At the PBEsol level, Sr₄Hf₂ZrTiO₁₂ (#83) (remark: doubtful: the cell and its end members may not have kept one structure) shows a formation energy referenced to the P4/mbm phases of Sr₂HfZrO₆ and Sr₂HfTiO₆ of 5.193 meV atom⁻¹.